First-principles data

1. BaRh$_{2}$Zn [R$\bar{3}$m], (11$\bar{2}$0) surface plane, film 8.8 angstroms in thickness: LDA (remark: doubtful: it includes the strain energy of another functional's geometry) surface energy γ 1.31 J m-2
2. Sc$_{2}$Co$_{3}$Al [P6$_{3}$/mmc], (10$\bar{1}$0) surface plane, film 8.7 angstroms in thickness: r2SCAN (remark: doubtful: the reference from which the result counts may be unsound) surface energy γ 1.80 J m-2
3. Ba2Ca2SbBiS [I4mm], (100) surface, 10.4 Å film: r2SCAN+SOC surface energy γ 0.56 J m-2
4. PtAg [R$\bar{3}$m], (10$\bar{1}$1) surface plane, film 9.6 angstroms in thickness: r2SCAN+rVV10 (remark: doubtful: it includes the strain energy of another functional's geometry) surface energy γ 1.70 J m-2
5. TaN [I41md], (110) surface, 9.2 Å film: MS0 (remark: doubtful: it includes the strain energy of another functional's geometry) surface energy γ 3.05 J m-2
6. CoAuCu$_{4}$Sn$_{6}$ [C2/m], (100) surface plane, film 18.7 angstroms in thickness: r2SCAN surface energy γ 1.06 J m-2
7. La$_{2}$CrGa$_{6}$ [Fm$\bar{3}$m], (110) surface plane, film 12.6 angstroms in thickness: HSE06 (remark: not the ground state; doubtful: it includes the strain energy of another functional's geometry) surface energy γ 1.07 J m-2
8. Ag$_{2}$TeI$_{4}$ [I4/m], (100) surface plane, film 12.0 angstroms in thickness: HSEsol (remark: doubtful: it includes the strain energy of another functional's geometry) surface energy γ 0.20 J m-2
9. Ti$_{3}$Fe$_{2}$Pd [P4/mmm], (110) surface plane, film 6.1 angstroms in thickness: MACE-MPA-0 (machine-learned potential) surface energy γ 2.08 J m-2
10. Ba$_{2}$Si$_{3}$O$_{8}$ (dibarium trisilicate) [P2$_{1}$/c], (100) surface plane, film 12.4 angstroms in thickness: SevenNet-0+D3(BJ) (machine-learned potential) surface energy γ 0.79 J m-2
11. YNb$_{2}$O$_{6}$ [C2/m], (010) surface plane, film 5.7 angstroms in thickness: PBEsol surface energy γ 0.94 J m-2
12. Ta2Nb7 [C2/m], (010) surface, 4.6 Å film: PET-OMAD-S (machine-learned potential) surface energy γ 2.24 J m-2
13. Zr$_{5}$RuCo$_{4}$ [P4/mmm], (110) surface plane, film 9.0 angstroms in thickness: r2SCAN surface energy γ 2.02 J m-2
14. NbNi$_{2}$Si$_{2}$ [I4/mmm], (100) surface plane, film 3.6 angstroms in thickness: HSE06 (remark: doubtful: it includes the strain energy of another functional's geometry) surface energy γ 2.46 J m-2
15. Sc$_{5}$Cu$_{4}$Al [P4/mmm], (110) surface plane, film 9.1 angstroms in thickness: PBEsol surface energy γ 1.45 J m-2
16. Na$_{4}$InBr$_{5}$ [I4/m], (100) surface plane, film 14.4 angstroms in thickness: r2SCAN+D4 surface energy γ 0.21 J m-2